DFT results

borophosphosilicate glass with three B and two P to 14 Si (modelled as Si28B6P4O75), reaction B-O + H2S → B-SH + H-O of one molecule with one B-O bond, at one 1.36 Å bond picked for a low product, with the attacked B bonded to 3 O, and the leaving O to 1 B and 1 Si at an angle of 149° to the bond; rev-vdW-DF2 on r2SCAN+rVV10 geometries (remark: the same calculation in r2SCAN+rVV10 missed its lab check on reaction energies; the glass is a bond-switching model; other bonds change too); energy of reaction from the separated gas molecule and glass, negative when energetically favored: -0.03 eV
decomposition of adsorbed AlF to Al and F adatoms over aluminum-terminated Ni₂Al₃(101̄1); r2SCAN+rVV10//rev-vdW-DF2 (remark: this method puts whole depositions too far uphill); reaction energy relative to isolated adsorbed species, without coadsorbate interactions: -0.27 eV
H loss from adsorbed CH₃CH₂OH to give CH₂CH₂OH* and H* on Mo(110) after preadsorption of 2.3 C5H5 per nm², 1.75 nm² surface supercell; r2SCAN+rVV10//rev-vdW-DF2 (remark: not checked against measurements); reaction energy relative to isolated adsorbed species, without coadsorbate interactions: -0.50 eV
reaction CO* → C* + O* on Al-terminated γ-TiAl(110) precovered with 13.9 N per nm², 1.37 nm² surface supercell; RPBE//rev-vdW-DF2 (remark: not checked against measurements; the surface itself rearranges; the layer rearranges into a higher form than its reference, and a lower one may exist; the layer rearranges into a lower form than its reference; an adsorbed state may be short-lived; the layer has a lower arrangement that the search missed; may include a further rebuilding of the surface); reaction energy relative to isolated adsorbed species, without coadsorbate interactions: -2.42 eV
reaction Al(N(CH3)2)2I* → Al(N(CH3)2)2* + I* on Al/Cu-terminated θ-CuAl2(101); optB88-vdW//rev-vdW-DF2 (remark: this method puts whole depositions too far uphill); reaction energy relative to isolated adsorbed species, without coadsorbate interactions: 0.35 eV
RuAl(110) with 1.0 Cl per nm² on its terrace, etch step *RuCl2 + *Cl → RuCl3(g) (the Ru is an adatom, and takes Cl from the terrace), 1.00 nm² cell; r2SCAN+rVV10 (remark: not checked against measurements; its electronic state is in doubt; r2SCAN+rVV10's magnetism here may be an artefact); ΔE_rxn before desorption of the products: 0.65 eV
Ni(CH₃N(CH₃)CH₂CHN(CH₃)CH₃)Cl₂* → NiCl₂* + CH₃N(CH₃)CH₂CHN(CH₃)CH₃* on Ni(111); RPBE//rev-vdW-DF2 (remark: this method puts whole depositions too far uphill); reaction energy relative to isolated adsorbed species, without coadsorbate interactions: 0.14 eV
cyclo[C(CO)CHCHCHCH]* + O* → cyclo[C(CO)CCHCHCH]* + OH* on Pt(111); rev-vdW-DF2 (remark: not checked against measurements); reaction energy relative to isolated adsorbed species, without coadsorbate interactions: 0.68 eV
the reaction Si2H6* → 2 SiH3* on Si-terminated NbSi2(10-12) precovered with 3.9 N(CH3)2 per nm², 1.53 nm² cell; r2SCAN+rVV10//rev-vdW-DF2 (remark: not checked against measurements; the layer rearranges into a higher form than its reference, and a lower one may exist; an adsorbed state may be short-lived); reaction energy relative to isolated adsorbed species, without coadsorbate interactions: -0.70 eV
ZrHI₃* → ZrI₃* + H* over the clean Al-terminated D023-ZrAl₃(110) surface; r2SCAN+rVV10//rev-vdW-DF2 (remark: this method puts whole depositions too far uphill); reaction energy relative to isolated adsorbed species, without coadsorbate interactions: 0.50 eV
the reaction HCOOH* → HCO* + OH* on Ir(111) precovered with 1.9 (Cp) per nm², 1.61 nm² cell; rev-vdW-DF2 (remark: not checked against measurements; the layer has a lower arrangement that the search missed); reaction energy relative to isolated adsorbed species, without coadsorbate interactions: -0.02 eV
the reaction Hf(N(CH3)2)2CpN* → Hf(N(CH3)2)2(Cp)* + N* on Hf/N-terminated HfN(100); rev-vdW-DF2 (remark: this method puts whole depositions too far uphill); reaction energy relative to isolated adsorbed species, without coadsorbate interactions: 2.00 eV
fluorinated alpha-Al₂O₃(0001), 10.2 F/nm², ligand transfer F* + AlCl(CH3)2 → CH3* + AlFCl(CH3), which hands CH3 to a top Al atom (originally bonded to 2 O and 2 F; already with 2 CH3 in place of as many F), surface unit cell of 1.37 nm²; ωB97M-V//r2SCAN+rVV10 (remark: not checked against measurements; other bonds change too; the product has a lower form; the starting surface has a lower form); ΔE_r from isolated reactants to desorbed products: 3.24 eV; reaction energy of the product desorption step: 2.57 eV
the reaction SiF3CH3* → SiF2CH3* + F* on Ni/Si-terminated NiSi(010) (axes b < a < c); optB88-vdW//rev-vdW-DF2 (remark: not checked against measurements); reaction energy relative to isolated adsorbed species, without coadsorbate interactions: -0.55 eV
the reaction HCl* + O* → OH* + Cl* on Si-terminated ZrSi2(021) (axes c < a < b); RPBE//rev-vdW-DF2 (remark: not checked against measurements); reaction energy relative to isolated adsorbed species, without coadsorbate interactions: -1.38 eV
the reaction AlH3* + NiCl2* → AlH3Cl* + NiCl* on Al-terminated NiAl(100); RPBE//rev-vdW-DF2 (remark: this method puts whole depositions too far uphill); reaction energy relative to isolated adsorbed species, without coadsorbate interactions: -0.25 eV
otherwise unpassivated Si(001)-(2×1), reaction F* + H* → HF(g) (recombinative desorption) at facing atoms of two dimer rows (Si-F and Ge-H), surface cell area 2.36 nm²; r2SCAN+rVV10 (remark: not checked against measurements; a bare dimer is flat rather than buckled in some state; a state with two lone dangling bonds may have a lower, spin-polarized form); E_rxn to fully separated products: 2.52 eV
SiCl₄* dissociation into SiCl₃* and Cl* on Si-terminated Mo₃Si(110) with 11.8 preadsorbed N atoms per nm², 1.35 nm² surface supercell; rev-vdW-DF2 (remark: not checked against measurements; the surface itself rearranges; the layer rearranges into a lower form than its reference; the layer rearranges into a higher form than its reference, and a lower one may exist; the layer has a lower arrangement that the search missed; may include a further rebuilding of the surface); reaction energy relative to isolated adsorbed species, without coadsorbate interactions: -1.79 eV
ZnF2(110), ligand transfer F* + AlCl(CH3)2 → Cl* + AlF(CH3)2, which hands Cl to a top Zn atom (originally bonded to 5 F; already with 1 Cl in place of as many F), 1.65 nm² cell; RPBE//r2SCAN+rVV10 (remark: not checked against measurements; other bonds change too); ΔE_rxn (separated reactants → adsorbed products, before desorption): 0.10 eV
glassy In₂O₃, reaction In-O + HBr → In-Br + H-O of one molecule with one In-O bond, one typical site: 2.19 Å bond, attacked In with 6 O neighbors, leaving O with 4 In neighbors, angles to the bond 97°, 98° and 99°; PBE0-D3(BJ) on r2SCAN+rVV10 geometries (remark: the same calculation in r2SCAN+rVV10 missed its lab check on reaction energies; a learned potential made the glass; other bonds change too; the search is unsure in glasses with a metal; the molecule falls apart with no barrier); energy of reaction from the separated gas molecule and glass, negative when energetically favored: 1.00 eV
InF3(01-12), ligand transfer F* + AlCl(CH3)2 → Cl* + AlF(CH3)2, which hands Cl to a top In atom (originally bonded to 6 F; already with 1 Cl in place of as many F), 1.17 nm² cell; RPBE//r2SCAN+rVV10 (remark: not checked against measurements; other bonds change too); ΔE_r from isolated reactants to desorbed products: -0.04 eV; ΔE_rxn (separated reactants → adsorbed products, before desorption): -1.34 eV; reaction energy of the product desorption step: 1.30 eV
H₂* dissociation to 2 H* on CH₂CHCH₂/Ru(0001) at a coverage of 2.9 CH₂CHCH₂/nm², 1.02 nm² surface supercell; r2SCAN+rVV10//rev-vdW-DF2 (remark: not checked against measurements); reaction energy relative to isolated adsorbed species, without coadsorbate interactions: -0.84 eV
SiH₃Cl* → SiH₂Cl* + H* step on Si-terminated CoSi₂(111) at a CO precoverage of 3.6 nm⁻², 1.12 nm² surface supercell; RPBE//rev-vdW-DF2 (remark: not checked against measurements); reaction energy relative to isolated adsorbed species, without coadsorbate interactions: -0.17 eV
β-Si₃N₄(0001) passivated by 6.0 NH₂ and 6.0 NH per nm², etch step (*N)SiF3 + HCl(g) + H2O(g) → *NH + H2O(g) + SiClF3(g) (HCl breaking the last Si-N back bond, with H2O as the proton's relay; once the site has reacted with 2 HF; the site also has a dative bond), surface unit cell of 1.50 nm²; ωB97M-V//r2SCAN+rVV10 (remark: not checked against measurements; other bonds change too; the by-product is still bonded; the reference surface relaxed to a lower form); ΔE_rxn (separated reactants → adsorbed products, before desorption): -1.27 eV; combined desorption energy of the two gas-phase products: 1.34 eV